{"formula": "BaMg2P2", "sg": "#164", "xc": "hybrid DFT (HSE06)", "computed minimum direct band gap [eV]": 2.49}
{"formula": "Ba3Hf2O7", "sg": "#139", "case": "(001) slab", "xc": "DFT (r2SCAN)", "ionisation potential from a semi-local functional [eV]": 3.99, "electron affinity χ from a semilocal functional [eV]": -0.21}
{"formula": "ordered Mg0.75Hg0.25Te", "sg": "#215", "case": "Al interstitial defect", "xc": "the study of a defect in HSE06 (in r2SCAN+rVV10's lattice)", "HSE06 donor ionization energy [eV]": 0.18, "defect acceptor charge transition level (CTL) relative to EV from the HSE06 hybrid functional [eV]": 1.83, "depth of the deepest CTL from the closest band edge (HSE06 hybrid functional) [eV]": 0.56}
{"formula": "Pt3TlAs", "sg": "#129", "case": "(111) slab", "xc": "r2SCAN+rVV10", "surface formation energy [J/m^2]": 0.79}
{"formula": "Rb2NiAs2", "sg": "#63", "xc": "r2SCANh", "magnetic moment per atom [Bohr magnetons per atom]": 0.00}
{"formula": "Ir2BeSi", "sg": "Fm-3m", "case": "(100) surface", "xc": "DFT (r2SCAN)", "work function [eV]": 4.66}
{"formula": "CuZn2GaTe4", "sg": "#121", "case": "Zn antisite on the Ga site", "xc": "the study of a defect (r2SCAN, against HSE06's band edges)", "defect formation energy for a midgap Fermi level, minimized over the allowed atomic chemical potentials [eV]": -0.21}
{"formula": "Ca6N2Te3", "sg": "#167", "xc": "r2SCAN+rVV10", "magnetic moment per atom [Bohr magnetons per atom]": 0.00}
{"formula": "Sc6Mg2O", "sg": "#164", "xc": "DFT (r2SCAN)", "bulk modulus [GPa]": 64}
{"formula": "MgHg2Se2S", "sg": "#36", "xc": "HSE06+D3", "volume [Å3/atom]": 25.9}
{"formula": "Ca2Pd4As3", "sg": "#189", "case": "(10-10) slab", "xc": "DFT (r2SCAN)", "surface formation energy [J/m^2]": 0.83}
{"formula": "TaNi6Al", "sg": "P63/mmc", "case": "interstitial O", "xc": "DFT (r2SCAN)", "binding energy (BE) of one additional O atom [eV]": 0.44, "relaxation volume of one O interstitial [Å3]": 11.1, "change in total magnetization of the cell upon insertion of one O atom [μ_B]": 1.75}
{"formula": "Ni2Ga", "sg": "P63/mmc", "xc": "DFT (r2SCAN)", "computed electronic band gap [eV]": 0.00}
{"formula": "Sr3Ag3In8", "sg": "#71", "xc": "r2SCAN+rVV10", "volume [Å3/atom]": 25.3}
{"formula": "Lu3Pd", "sg": "Pnma", "case": "(021) surface", "xc": "DFT (r2SCAN)", "work function [eV]": 3.38}
{"formula": "MgGa2SnAs4", "sg": "I-4", "xc": "DFT (r2SCAN)", "ρ_calc [g/cm3]": 4.82, "energy relative to competing phases [meV atom⁻¹]": 20, "cohesive energy [eV per atom]": 3.18}